β-silicon nitride, Hᵢ–V_Si complex, total magnetic moment 0 μB for q = +1 and 1 μB for q = 0, metastable configuration at q = 0 by HISS (remark: the same atoms are lower as another defect; such values missed their lab check) => E_rel (q = +1, from the q = 0 geometry) 1.56 eV, SHR in charge state +1, from the geometry of charge state 0 23, effective phonon energy ħΩ in charge state +1, along the +1/0 configuration coordinate 63 meV, E_rel (q = 0, from the q = +1 geometry) 1.39 eV, SHR in charge state 0, from the geometry of charge state +1 19, effective phonon energy ħΩ in charge state 0, along the +1/0 configuration coordinate 69 meV
N on Si's site near the interface of pseudomorphic Si0.75Ge0.25 on Si(001), 7.9 Å from interface 1 on the Si₀.₇₅Ge₀.₂₅ side, at a site with 1 Ge and 3 Si nearest neighbours by DFT (r2SCAN) (remark: one site in one model; the same calculation in HSE06 missed its lab check) => thermodynamic charge transition level ε(0/-1) referenced to the Si₀.₇₅Ge₀.₂₅ valence band maximum 0.35 eV